Calculated properties

We ran DFT-r2SCAN on the (100) surface of Sc2PdSi2 [P4/mbm] (9.5 Å film) and found that its electron work function is 3.65 eV. We ran AM05 on a neutral Ge vacancy (next to 6 Ni and 3 Ti) in TiNiGe [P31m] (27-atom cell) and found that its average DOS within approximately ±0.4 eV of the Fermi level is 0.776 states/eV per atom. When a neutral Rb vacancy (8-fold site) in Rb2As3 [Fmmm] (30-atom cell) is calculated with DFT-r2SCAN, the average nearest-neighbor outward relaxation at the defect site is 0.052 angstrom and the maximum atomic displacement in the host lattice is 0.207 angstrom. When a neutral Ga monovacancy (V_Ga) (site 1 of 5) in La2AuGa7 [#115] (periodic cell with 30 atoms) is calculated with DFT-r2SCAN, the average nearest-neighbor outward relaxation at the defect site is -0.245 angstrom and the maximum atomic displacement in the host lattice is 0.245 angstrom.